Computed values

Q: What does r²SCAN give for FPrS (space group P4/nmm) (at a temperature of 300 K)?
A: The frequency below which heat is carried (50%) is 68 cm-1 and the frequency below which heat is carried (90%) is 163 cm-1.